Calculated properties

[OFR2] B3As2Sb (space group I-4m2), +2% biaxial strain in the (001) plane, other dimensions held: strain energy per atom = 10.58 meV atom⁻¹, mean in-plane normal stress in the tension-positive convention = 5.470 GPa
[MACE-MPA-0 (machine-learned potential)] orthorhombic Zn2SrO3 (space group Immm), -4.5% biaxial strain parallel to (001): strain energy per atom = 32.95 meV atom⁻¹, mean in-plane normal stress in the tension-positive convention = -9.366 GPa
[mBEEF] trigonal RhAgRb2H6 (space group P-3m1), -4.5% biaxial strain parallel to (0001): strain energy per atom = 12.62 meV atom⁻¹, mean in-plane normal stress in the tension-positive convention = -2.667 GPa
[PET-MAD-S 1.6 (machine-learned potential)] monoclinic In3AlNP3 (space group Cm), shear strain of +2.4% between the [100] and [010] directions: strain energy per atom = 1.107 meV atom⁻¹, shear stress component = 0.720 GPa
[r2SCAN meta-GGA] rhombohedral AlIn3P3Sb (space group R3m), shear strain of +1.12% between the [0001] and [11-20] directions: strain energy per atom = 0.294 meV atom⁻¹, shear stress component = 0.316 GPa
[rVV10] trigonal Mo2STe3 (space group P-3m1), -3% biaxial strain parallel to (0001): strain energy per atom = 23.24 meV atom⁻¹, mean in-plane normal stress in the tension-positive convention = -5.343 GPa
[MACE-MPA-0 (machine-learned potential)] tetragonal NiPt2Ru3 (space group P4/mmm), -0.75% biaxial strain parallel to (100): strain energy per atom = 2.454 meV atom⁻¹, mean in-plane normal stress in the tension-positive convention = -3.781 GPa
[optB88-vdW] β-tellurium(VI) oxide, -4.5% biaxial strain parallel to (11-20): strain energy per atom = 44.07 meV atom⁻¹, mean in-plane normal stress in the tension-positive convention = -13.69 GPa
[r2SCAN+D3(BJ)] zinc-blende cadmium(II) sulfide, uniaxial [001] strain of -1%: strain energy per atom = 0.215 meV atom⁻¹, longitudinal stress in uniaxial tension (+) or compression (−) = -0.239 GPa
[DFT (PBEsol)] hexagonal InY2RbS4 (space group P-6m2), +2% biaxial strain parallel to (11-20): strain energy per atom = 5.896 meV atom⁻¹, mean in-plane normal stress in the tension-positive convention = 1.822 GPa
[rigid-ion Morse (force field)] trigonal Zn2MgO3 (space group P3m1), +1% biaxial strain parallel to (0001): strain energy per atom = 1.769 meV atom⁻¹, mean in-plane normal stress in the tension-positive convention = 2.368 GPa
[CHGNet 0.3.0 (machine-learned potential)] trigonal Sn2CuNiCo (space group P3m1), +2% biaxial strain parallel to (11-20): strain energy per atom = 3.496 meV atom⁻¹, mean in-plane normal stress in the tension-positive convention = 1.590 GPa